Calculated properties

Q: What does HSE06 give for Z-phase TaCrN?
A: The formation energy per atom is -0.5 eV atom⁻¹.